- excess Y atom in non-crystalline Al2O3, q = +3 e, Fermi level in mid-gap, arithmetic mean over the global-minimum sites of the cells: r2SCAN (remark: not checked against measurements; a learned potential made the glass; the glass settled further in some cells) formation energy with μ_Y = E(bulk Y) -3.71 eV, solution energy relative to a free Y atom -7.82 eV
- fluorinated monoclinic HfO2(001), with 7.6 bridging F per nm², surface O atom (bonded to 2 Hf, and to Mo of the adsorbate; 0.3 Å below the adsorbate-free surface's top heavy atom) beside intact adsorbed MoO2Cl2, coverage 0.95 per nm²: r2SCAN ΔSCF on r2SCAN+rVV10 geometries (remark: its lab check passed, but had no case like this; one of several forms of this termination; the surface is metastable, as it has a lower form; partly dissociated, with a bond stretched by over 18%) O 1s core-electron binding energy (CEBE) from the adsorbate-free substrate's vacuum level on a scale anchored to one measured line 536.99 eV, O 1s BE shift from the substrate signal 0.55 eV, O 1s CLS in the initial-state approximation, relative to the substrate peak 0.48 eV, ΔBE_final(O 1s) vs. substrate peak 0.07 eV
- HfO2:Ce (Pca2₁, Ce on 12.5% of cation sites), film orientation (111), -2% biaxial strain, Hf28Ce4O64 simulation cell, one quasi-random structure: r2SCAN+rVV10 Ce effective coordination number 6.8, average length of bonds to Ce 2.256 Å, Hf effective coordination number 6.8, average length of bonds to Hf 2.122 Å, O effective coordination number 3.4, average length of bonds to O 2.133 Å
- the reaction SiH(CH3)2* → Si(CH3)2* + H* on Ni(111): harmonic transition-state theory on RPBE//rev-vdW-DF2 log10 of the reverse rate constant in s⁻¹ at 300 °C, per site at unit coverages 11.3
- gaseous SiH(NHtBu)2⁺, cation of: bis(tert-butylamido)hydridosilicon: ωB97M-V//ωB97X-D3(BJ) ground-state multiplicity 1
- Cu(110) slab with a single S-for-Cu substitution at 2.5 Å depth: r2SCAN+rVV10 on rescaled rev-vdW-DF2 geometries (remark: the same calculation in rev-vdW-DF2 missed its lab check on pure metals) ΔE for host + H2S(g) → host with S replacing one Cu + H2(g) + Cu(s) 0.70 eV, E_segr from a like site at 3.7 Å depth to this site (negative if exothermic) -0.06 eV
- Ge (P63/mmc), I1 stacking fault on (0001): r2SCAN (remark: not checked against measurements) planar fault energy -44.3 mJ/m², unrelaxed fault energy -42.3 mJ/m²
- the reaction IrCp(CO)2(g) + 2 Al(C2H5)3(g) → IrAl(s) + AlCp(g) + 3 C2H4(g) + 3 C2H6(g) + 2 CO(g): r2SCAN+rVV10//rev-vdW-DF2 (remark: this method missed its lab check, putting depositions too far uphill) reaction energy from total electronic energies 0.72 eV, ΔrG at 200 °C, pi = 1 bar for every gas -3.19 eV, ΔrG at 300 °C, pi = 1 bar for every gas -3.95 eV, ΔrG at 400 °C, pi = 1 bar for every gas -4.68 eV